DFT results

CdTe, pair made of a silver dopant on a cadmium site and a chlorine dopant on a tellurium site, charge 0, atom: Ag with 3 Te at 2.71 Å, part of the defect; PBEsol ΔSCF on r2SCAN geometries (remark: such values missed their lab check, which had only other elements); core-level Ag 3d binding-energy shift (relative to Ag on Cd's site at charge -1): 0.47 eV